DFT results

Task: estimate the PBE+D3(BJ) result for Ta4MoS10 (Cm).
Answer: density of electronic states g(E) within roughly 0.4 eV on either side of the Fermi level 0.474 states/eV per atom

Task: estimate the optB88-vdW result for fluorite-type cobalt disilicide (Fm-3m).
Answer: density of electronic states g(E) within roughly 0.4 eV on either side of the Fermi level 0.349 states/eV per atom

Q: What does GGA-PBEsol give for P substituting for Si in SnGeSi (P-3m1) (1 in 8)?
A: The density of electronic states g(E) within roughly 0.4 eV on either side of the Fermi level is 0.155 states/eV per atom.

Q: What does WC give for a neutral phosphorus vacancy defect in monoclinic LiNiO7P2 (C2) (33-atom cell)?
A: The density of electronic states g(E) within roughly 0.4 eV on either side of the Fermi level is 0.290 states/eV per atom, the spin polarization around the Fermi energy is -32.07 %, the net magnetic moment of the simulation cell (spin only) is 3.898 μ_B and the largest atomic spin magnetic moment is 1.574 μ_B.

Q: What does GGA-PBEsol give for substitutional zirconium on the hafnium site in hexagonal HfN4NbTa2 (P-6m2) (1 in 4)?
A: The density of electronic states g(E) within roughly 0.4 eV on either side of the Fermi level is 0.234 states/eV per atom.

Q: What does r2SCAN meta-GGA give for substitutional bromine on the tellurium site (site 1 of 2) in trigonal ordered ZrS0.5Se0.5Te (P3m1) (1 in 8)?
A: The density of electronic states g(E) within roughly 0.4 eV on either side of the Fermi level is 0.343 states/eV per atom.

Task: estimate the DFT-LDA result for a neutral In vacancy (site 2 of 2) in In2GaSb3 (P3m1) (24-atom cell).
Answer: density of electronic states g(E) within roughly 0.4 eV on either side of the Fermi level 0.386 states/eV per atom

Q: What does SCAN give for substitutional phosphorus on the carbon site in rock-salt tantalum carbide (1 in 16)?
A: The density of electronic states g(E) within roughly 0.4 eV on either side of the Fermi level is 0.285 states/eV per atom.

Q: What does GGA-PBEsol give for a neutral tantalum vacancy defect in C15 Laves phase TaV2 (24-atom cell) (remark: doubtful)?
A: The density of electronic states g(E) within roughly 0.4 eV on either side of the Fermi level is 1.210 states/eV per atom.

Q: What does TPSS give for hexagonal ordered Zr0.5Hf0.5N (P-6m2)?
A: The density of electronic states g(E) within roughly 0.4 eV on either side of the Fermi level is 0.259 states/eV per atom.

Task: estimate the GGA-PBEsol result for tetragonal CNNbTi (I-4m2).
Answer: density of electronic states g(E) within roughly 0.4 eV on either side of the Fermi level 0.346 states/eV per atom and mixing energy relative to TiNbN2 and TiNbC2 in the P4/mmm structure -30.83 meV per atom

Task: estimate the GGA-PBEsol result for substitutional boron on the silicon site (site 2 of 4) in orthorhombic ordered Si1.5Ge0.5C (Pmm2) (1 in 12).
Answer: density of electronic states g(E) within roughly 0.4 eV on either side of the Fermi level 0.112 states/eV per atom

Q: What does r2SCAN meta-GGA give for rhombohedral BrInPSn (R3m)?
A: The density of electronic states g(E) within roughly 0.4 eV on either side of the Fermi level is 0.352 states/eV per atom.

Q: What does PBE+D3(BJ) give for substitutional phosphorus on the selenium site in trigonal NbSSe (P-3m1) (1 in 8)?
A: The density of electronic states g(E) within roughly 0.4 eV on either side of the Fermi level is 0.692 states/eV per atom.

Q: What does DFT-LDA give for a neutral aluminum vacancy defect (next to 1 N) in trigonal Al2Ga4N5P (P3m1) (36-atom cell)?
A: The density of electronic states g(E) within roughly 0.4 eV on either side of the Fermi level is 0.057 states/eV per atom.

Task: estimate the DFT-LDA result for Y substituting for Sc in Sc3Al (P63/mmc) (8.33% Y).
Answer: density of electronic states g(E) within roughly 0.4 eV on either side of the Fermi level 1.351 states/eV per atom

Task: estimate the LDA+U result for the neutral oxygen interstitial in trigonal ordered Hf0.5Ti0.5Te2 (P-3m1) (24-atom cell).
Answer: density of electronic states g(E) within roughly 0.4 eV on either side of the Fermi level 0.344 states/eV per atom

Q: What does PW91 give for a neutral H interstitial in TaSiC2 (R3m) (28-atom cell)?
A: The density of electronic states g(E) within roughly 0.4 eV on either side of the Fermi level is 0.317 states/eV per atom.

Task: estimate the DFT-LDA result for the neutral nitrogen interstitial in spinel Cr2CuSe4 (28-atom cell).
Answer: density of electronic states g(E) within roughly 0.4 eV on either side of the Fermi level 0.373 states/eV per atom, spin polarization around the Fermi energy 51.08 %, net magnetic moment of the simulation cell (spin only) 19.03 μ_B and largest atomic spin magnetic moment 2.500 μ_B

Task: estimate the GGA-PBE result for a neutral selenium vacancy defect (next to 3 W) in hexagonal Se4TiW (P-6m2) (24-atom cell).
Answer: density of electronic states g(E) within roughly 0.4 eV on either side of the Fermi level 0.368 states/eV per atom

Q: What does r2SCAN meta-GGA give for trigonal AgGeY (P31m)?
A: The density of electronic states g(E) within roughly 0.4 eV on either side of the Fermi level is 0.140 states/eV per atom.

Q: What does LAK give for substitutional zirconium on the manganese site in hexagonal MnB2 (manganese diboride) (P6/mmm) (1 in 8)?
A: The density of electronic states g(E) within roughly 0.4 eV on either side of the Fermi level is 0.175 states/eV per atom, the spin polarization around the Fermi energy is -28.10 %, the net magnetic moment of the simulation cell (spin only) is 2.686 μ_B and the largest atomic spin magnetic moment is 3.218 μ_B.

Task: estimate the PBE+D3(BJ) result for rhombohedral CSi3 (R3m) (remark: doubtful).
Answer: density of electronic states g(E) within roughly 0.4 eV on either side of the Fermi level 0.202 states/eV per atom

Task: estimate the GGA-PBE result for substitutional gallium on the aluminum site (next to 9 Al and 5 Ru) in tetragonal Al3Ru2 (I4/mmm) (16.7% Ga).
Answer: density of electronic states g(E) within roughly 0.4 eV on either side of the Fermi level 0.362 states/eV per atom